First-principles data

In-site-doped InSb (F-43m) with 4.5×10²⁰ Zn atoms per cm³ (3.12% of that sublattice), without spin-orbit coupling, r2SCAN+rVV10 cell size and shape kept as before doping, periodically spaced neutral dopants by LAK on r2SCAN geometries (remark: not checked against measurements) => Fermi level penetration into the valence band (rigid bands of the pure host, same hole density) 0.198 eV, density of states at the Fermi energy for a rigid-band model of the pristine host with equal hole density 3.6e+21 per eV per cm³
elementary step NH₃* + * → NH₂* + H* on NiAl(100) with Al termination by harmonic transition-state theory on RPBE//rev-vdW-DF2 => log10(k1/s⁻¹), forward step, T = 200 °C 4.8, log10(k1/s⁻¹), forward step, T = 300 °C 6.2, log10(k1/s⁻¹), forward step, T = 400 °C 7.1, log10 of the reverse rate constant in s⁻¹ at 300 °C, per site at unit coverages -1.6, log10 of the probability of reaction per surface impingement from the gas at 300 °C -1.9
4H-SiC (P63mc), C on Si's site next to Ti on Si's site, 4H polytype, charge -1, spin 1/2, on the quasi-cubic site of Si and the quasi-cubic site of Si, about C1 symmetry, nucleus: C with 4 C at 1.60 to 1.68 Å, part of the defect, 3.1 Å from the atom with the most spin by HSE06 => ¹³C Fermi contact term a 57.1 MHz, dipolar part of the ¹³C hyperfine interaction, (A∥ − A_iso)/2 1.97 MHz, Voronoi spin population of the atom 0.022 electrons, s-orbital spin population in the atom's PAW sphere 0.008 electrons, net p-electron spin within the atom's projector augmented-wave sphere 0.011 electrons
a-InGaZnO (In:Ga:Zn = 1:1:4), In atom (bonded to 5 O; 3.97 Å from the defect) at an O vacancy holding one H (charge -1; as H on metal; the missing O was bonded to 1 In, 1 Ga and 2 Zn; nearest metals Ga at 1.9 Å, Zn at 2.1 Å, In at 2.4 Å, Zn at 2.6 Å and In at 3.3 Å) by HSE06 on r2SCAN geometries (remark: such values missed their lab check, which had only other elements; a learned potential made the glass; it may ionize in a larger cell; metals trap two of the electrons, and in HSE06 such forms are almost never as stable as charge +1) => ¹¹⁵In quadrupolar coupling constant C_Q 73 MHz
bare W(110), C atom (bonded to 3 H and Si; one of 3 alike) of intact adsorbed trimethyl(pyrrolidino)silane, coverage 0.88 per nm² by RPBE ΔSCF on r2SCAN+rVV10 geometries (remark: not checked against measurements) => core-level C 1s binding-energy shift (relative to C bonded to 3 H and Si in gaseous SiMe3(NC4H8), after adding the adsorbate-free surface's work function) -0.61 eV
SiI₂CH₃(a) → CH₃(a) + SiI₂(a), Ti₅Si₃(0001), Si/Ti termination by harmonic transition-state theory on rev-vdW-DF2 (remark: this method missed its lab check on barriers; the program warned about an electronic state) => log10(k1/s⁻¹), forward step, T = 200 °C -2.7, log10(k1/s⁻¹), forward step, T = 300 °C 0.1, log10(k1/s⁻¹), forward step, T = 400 °C 2.1, log10 of the reverse rate constant in s⁻¹ at 300 °C, per site at unit coverages -5.0
Ta self-diffusion along the Σ7 (321)[-111] symmetric tilt grain boundary in bcc Ta by RPBE (remark: the same calculation in r2SCAN missed its lab check) => vacancy migration barrier along [-111] (Ta vacancy) 0.83 eV, vacancy migration barrier along [1-45] (Ta vacancy) 1.10 eV
Mn substituting for Ni at the (111) twin boundary in MnP-type NiSi, one solute atom per 1.14 nm² by r²SCAN (remark: not checked against measurements) => E_seg at the most stable segregation site, relative to a substitutional site in bulk NiSi (negative if bound) -0.33 eV
the product complex of the gas-phase protolysis Al(CH3CH(CH3)O)(CH3)2 + CH3OH → Al(CH3O)(CH3)2 + CH3CH(CH3)OH, singlet by ωB97X-D3(BJ) => d(H–O) for the bond formed by the reaction 0.97 Å, H-O MBO (bond formed on reaction) 0.90
Ge₄SeS₃ (P-1), indium atom occupying a germanium lattice site, ordered alloy, Wyckoff position 2i, coordinated by 3 S at an average distance of 2.44 Å by HSE06 (remark: a charge may not be stable; not checked against measurements) => ε(+/0) − Ev 0.48 eV, Ec − ε(+/0) 1.15 eV, ε(0/-) − Ev 0.63 eV, Ec − ε(0/-) 1.01 eV
the reaction SiHCl3* → SiHCl2* + Cl* on Si-terminated tetragonal MoSi2(112) precovered with 1.8 C6H6 per nm², 1.65 nm² cell by RPBE//rev-vdW-DF2 (remark: a lower path may have been missed; the saddle is mainly another motion than the bond's breaking; the reactant is unbound in this method, so this means little) => reaction barrier measured from the adsorbed reactant 0.70 eV
aqueous cleavage of the Sn-O bond of Sn(OH)3-OIn(OH)2(H2O) (a cluster model of an oxide of In, Ga, Zn or Sn, such as IGZO or ITO) by water, hydrolysis in pure water, 3 additional explicit water molecules by ωB97M-V/SMD//B3LYP-D4 (remark: this method missed its lab check; the metal has fewer neighbors than in many solids, so may react far more easily than its film; the metal may hold too few waters; ωB97M-V's barriers on metals are below measured ones; forms with a further bridge, which can be much lower, were left out) => ΔG‡(25 °C, largest rise from reactants or any earlier minimum) 43.1 kJ/mol, log10 k (Eyring, per bond, k in s⁻¹, 25 °C, pure water) 5.2
non-crystalline In-Zn oxide of metal composition In:Zn = 2:1, O atom (neighbours Zn at 1.92 Å (which has 4 O), In at 2.03 Å (3 O), In at 2.18 Å (5 O); 3.89 Å from the defect) at an O vacancy holding one H (charge 0; as H on metal; the missing O was bonded to 3 In; nearest metals In at 1.8 Å, In at 2.3 Å, In at 2.3 Å, Zn at 3.1 Å and In at 3.5 Å) by HSE06 on r2SCAN geometries (remark: not checked against measurements; a learned potential made the glass; it may ionize in a larger cell; this form is never the stable one in HSE06) => ¹⁷O isotropic hfcc -26.2 MHz, principal ¹⁷O hyperfine coupling constant of smallest magnitude -16.1 MHz, intermediate-magnitude principal value of the ¹⁷O hyperfine tensor -16.5 MHz, ¹⁷O hyperfine tensor eigenvalue of greatest magnitude -46.2 MHz
non-crystalline In-Zn oxide of metal composition In:Zn = 1:5, Zn atom (bonded to 4 O at 1.94 to 1.98 Å), quenched sample no. 6, free of defects by HSE06 on r2SCAN geometries (remark: such values missed their lab check; a learned potential made the glass) => ⁶⁷Zn NQCC (C_Q) 9.3 MHz
non-crystalline In-Ga oxide of metal composition In:Ga = 1:1, In atom (bonded to 5 O at 2.04 to 2.26 Å) (the higher in coupling of 2 such), quenched sample no. 6, free of defects by HSE06 on r2SCAN geometries (remark: such values missed their lab check, which had only other elements; a learned potential made the glass; the sign means little, as η is near 1) => ¹¹⁵In quadrupolar coupling constant C_Q 228 MHz
SiO₂ on polar GaN surfaces, N atom (bonded to 4 Ga at 1.87 to 1.98 Å; 2.0 Å from the defect's centre; 1.6 Å into the GaN from the interface at the Ga face (0001) of GaN) at a Ga dangling bond (backed by three N) (charge 0; spin moment 1 μB; 0.7 Å into the GaN from the interface at the Ga face (0001) of GaN) in a stack by PBEsol ΔSCF on HSE06 geometries (remark: atoms' shifts narrowly missed their lab check; one small model of the interface; the mean of any spin-split line) => N 1s binding energy shift with respect to the same atom without the defect -0.04 eV
α-cristobalite SiO2(101) with 4.9 single silanols per nm², band of the bend of CH bonded to two C and Hf (the highest in wavenumber of 4 such; 2 modes per cell) at the reacting site after the step O-H* + Hf(MeCp)2Me(OMe) → O-Hf(MeCp)2Me* + MeOH, 1.6 nm² cell by rev-vdW-DF2 (remark: such values missed their lab check in r2SCAN+rVV10; the product may have lower forms) => harmonic freq. (intensity-weighted avg.) 1224 cm^-1
F/NH-terminated β-Si₃N₄(0001) (6.0 F/nm², 6.0 NH/nm²), reaction Si* + F* + SiBr4(g) → SiBr* + SiFBr3(g) at a top Si atom (originally bonded to 3 N and 1 F), lateral cell area of 1.50 nm² by ωB97M-V//r2SCAN+rVV10 (remark: not checked against measurements) => reaction energy of the ligand uptake step 0.14 eV
HfO2 (Pca21), F on O's site next to Ti on Hf's site, charge -1, spin 1, on the O site with 3 Hf at a mean 2.10 Å, about C1 symmetry, nucleus: Hf with 7 O at 2.06 to 2.22 Å, 3.37 Å from the atom with the most spin by r2SCAN on HSE06 geometries (remark: the electron may be partly the host's own) => Voronoi spin population of the atom 0.014 electrons
Te-site-doped CdTe (F-43m) with 2.3×10²⁰ Br atoms per cm³ (1.56% of that sublattice), without spin-orbit coupling, r2SCAN+rVV10 cell size and shape kept as before doping, periodically spaced neutral dopants by r²SCAN (remark: the same calculation in HSE06 missed its lab check) => theoretical band gap change of the undoped host at the same electron concentration in a jellium background -0.005 eV, increase in the absorption threshold energy on adding the same number of electrons to the undoped host in jellium 0.846 eV, optical effective mass m*_opt of the dopant-free host with as many extra electrons and a uniform neutralizing background 0.275 m0, intraband plasma frequency of the pure host at equal electron doping with a homogeneous neutralizing background 1.06 eV
reaction HCOOH* → HCO* + OH* on Ru(0001) precovered with 1.3 dmbd per nm², 1.59 nm² cell, dmbd: 2,3-dimethylbutadiene by optB88-vdW//rev-vdW-DF2 (remark: the same calculation in rev-vdW-DF2 missed its lab check on clean surfaces' barriers) => reaction barrier measured from the adsorbed reactant 0.11 eV
regular Hf-O bond near the interface of HfO₂ on Ge(001), 1.8 Å into the amorphous HfO2 from interface 1, the upper (001) face of Ge against HfO2, total charge 0, reaction: Hf-O + H2 → Hf-H + H-O by RPBE (remark: one path at one site in one model; an end point may not be fully relaxed; not checked against measurements) => reaction energy ΔEr (EFS − EIS) 0.93 eV
germanium, vanadium at an interstitial site, at the measured lattice, charge +1, spin 2, about Td symmetry, nucleus: Ge with 4 Ge at 2.45 Å, 4.71 Å from the atom with the most spin, mean of 12 alike by PBEsol on HSE06 geometries (remark: not a gapped ground state in this method) => Voronoi spin population of the atom 0.004 electrons
H₃PO₄(aq) + AlCl₂(SbH₂)(H₂O)(aq) → P(O)(OH)₂(OAlCl₂(H₂O))(aq) + SbH₃(aq), un-ionized molecules at 1 M in pure water, without explicit solvation by ωB97M-V/SMD//B3LYP-D4 (remark: checked against only a few measurements) => Gibbs free energy change for the reaction at 25 °C -114.0 kJ/mol, Eel(products) − Eel(reactants) -116.3 kJ/mol
Ge:V (Fd-3m, [V] = 6.8×10²⁰ cm⁻³, 1.56% of Ge sites), periodic dopants in the neutral charge state, undoped r2SCAN lattice vectors, spin-orbit effects omitted, bottom of the conduction band taken at L by TASK on r2SCAN geometries (remark: not checked against measurements) => M_tot per dopant 2.55 μ_B, V magnetic moment 2.40 μ_B, moment carried by the atoms neighbouring vanadium -0.24 μ_B
amorphous Al₂O₃ with 7.2 OH groups/nm², C atom (bonded to 4 C; one of 2 alike) of intact adsorbed 2,2,6,6-tetramethyl-3,5-heptanedione (enol), coverage 0.45 × 10¹⁴ cm⁻² by r2SCAN on r2SCAN+rVV10 geometries (remark: one small patch, and a learned potential made the glass; the surface is metastable, as it has a lower form) => net Bader charge of the carbon atom in the ground state 0.07 e, q_Bader(C) with the core hole (hole charge included) -1.01 e, screening electrons gained by the adsorbate with the core hole (Bader count, which overstates charge transfer) 0.07, difference between the highest and lowest initial-state C 1s shifts of like atoms 0.25 eV
a-InGaZnO (In:Ga:Zn = 2:3:1), Zn atom (bonded to 4 O; 3.51 Å from the defect) at an O vacancy holding one H (charge -1; as H on metal; the missing O was bonded to 1 In, 2 Ga and 1 Zn; nearest metals Ga at 1.6 Å, Ga at 1.8 Å, Zn at 2.5 Å, In at 2.8 Å and Ga at 3.3 Å) by LAK on r2SCAN geometries (remark: such values missed their lab check; a learned potential made the glass; metals trap two of the electrons, and in HSE06 such forms are almost never as stable as charge +1) => ⁶⁷Zn NQCC (C_Q) -20.3 MHz
silicon (Fd-3m), periodically ordered alloy containing 1 Te_Si per 16 Si lattice sites, neutral Si₁₅Te supercell, space group R3m, (111)[11-2] shear, all other stress components relaxed by RPBE (remark: not checked against measurements; another distortion may set in much earlier; the structure may change to another form before the highest stress; the cell distorts with no load, and only one orientation of that was followed; a metastable form, as the cell has a lower one with no load; earlier instabilities weren't tested) => shear strain (engineering) at peak stress 39.4 %, solute-induced relative change in the ideal shear strength (ISS) of the host -21.8 %
protonolysis reaction SiClI₂CH₃(g) + HI(g) → SiClI₃(g) + CH₄(g) by transition-state theory with Eckart tunneling on ωB97M-V//ωB97X-D3(BJ) (remark: this method missed its lab check on rates) => log10(k∞/k_coll) at 100 °C -35.1, log10(k∞/k_coll) at 200 °C -28.7, log10(k∞/k_coll) at 300 °C -24.5, log10(k∞/k_coll) at 400 °C -21.6
gas-phase reaction Rh(Me-amd)(CO)₂ + HBr → RhBr(CO)₂ + HMe-amd, HMe-amd: N,N'-dimethylacetamidine, Me-amd: N,N'-dimethylacetamidinate by PBE0-D3(BJ)//ωB97X-D3(BJ) (remark: the same calculation in ωB97M-V missed its lab check on transition metals' reaction enthalpies) => heat of reaction ΔH at 298 K 25.1 kJ/mol
YAl₃N₄ (yttrium aluminum nitride) (Cm), potassium atom occupying an aluminum lattice site, ordered alloy, substitution at a 2a site surrounded by 4 nitrogen atoms on average 1.95 Å away, grown to best favour this substitution, with potassium and aluminum chemical potentials of 0 and -2.23 eV referenced to the pure elements by r2SCAN with HSE06 band edges (remark: the host itself is unstable; the chemical potentials are unsure; an unsure finite-size correction; not checked against measurements) => formation energy (charge +4, Fermi level at VBM) -0.89 eV, formation energy (charge +3, Fermi level at VBM) 0.21 eV
a-InGaZnO (In:Ga:Zn = 2:2:1), O atom (bonded to 3 In and 1 Ga; 3.87 Å from the defect) at interstitial H (charge -1; as a hydroxyl; nearest metals In at 2.6 Å, Ga at 2.7 Å, In at 2.8 Å, Ga at 2.8 Å and In at 2.8 Å) by r²SCAN (remark: such values missed their lab check; a learned potential made the glass; metals trap two of the electrons, and in HSE06 such forms are almost never as stable as charge +1; includes a lasting rearrangement of the glass) => ¹⁷O QCC (C_Q) 2.87 MHz, EFG asymmetry parameter η 0.78